First-principles data

According to r2SCAN, Hf2Ga3 on GaAs(110) has an energy per unit interface area of 0.85 J/m^2.
According to r2SCAN, the ZnTe (110)–Ga interface has an energy per unit interface area of 0.66 J/m^2.
According to r2SCAN, the Si (110)–Cr₃Si interface, with N segregation has an energy per unit interface area of 1.13 J/m^2.
According to r2SCAN, ScH2 on β-Ga2O3(010) has an energy per unit interface area of -1.32 J/m^2.
At the r2SCAN level, the diamond (111)–ReO₃ interface shows an energy per unit interface area of 1.86 J/m^2.
According to r2SCAN, the AlGaAs₂ (110)–MoSi₂ interface has an energy per unit interface area of 1.82 J/m^2.
At the r2SCAN level, the ZnO (101̄0)–ZrCr₂ interface shows an energy per unit interface area of -1.65 J/m^2.
At the r2SCAN level, the ZnTe (110)–IrSn interface shows an energy per unit interface area of 0.77 J/m^2.
According to r2SCAN, the BAs (110)–Lu interface has an energy per unit interface area of -2.27 J/m^2.
According to r2SCAN, the Si (110)–Ir₂Si interface, with Cl segregation has an energy per unit interface area of -0.32 J/m^2.
According to r2SCAN, the diamond (001)–InBi interface has an energy per unit interface area of 4.44 J/m^2.
According to r2SCAN, the AlGaAs₂ (001)–TiIr₃ interface has an energy per unit interface area of 0.77 J/m^2.